First-principles data

Crystal; Symmetry; Theory; Result
YbGa2H2; P-3m1; DFT-r2SCAN; "interband ε2 (0.5 eV) 23; interband ε2 (0.75 eV) 20; interband ε2 (1 eV) 17; interband ε2 (1.25 eV) 11; interband ε2 (1.5 eV) 10; interband ε2 (2 eV) 14"
NiIrS4; P2_1/c; DFT-r2SCAN; formation energy -0.40 eV/atom